Calculated properties

According to r2SCAN, Na6CuF8 (P-6m2) has a ΔH_f of -2.71 eV atom⁻¹.
According to r2SCAN, HfMnFe4 (F-43m) has a ΔH_f of -0.13 eV atom⁻¹.
At the r2SCANh level, Mg3ZnBeSe5 (P1) shows a ΔH_f of -1.25 eV atom⁻¹.
According to r2SCAN+rVV10, Cs2Ag2CrS4 (Ibam) has a ΔH_f of -0.87 eV atom⁻¹.